Computed values

r²SCAN predicts that interstitial N in TiSi2 [Cmcm] (most stable site, N next to 3 Si and 2 Ti) has a minimum N-Si distance of 1.75 angstrom, a minimum N-Ti distance of 2.08 angstrom and a separation of the nitrogen atom from the closest ideal N-neighboring silicon lattice site of 1.58 angstrom.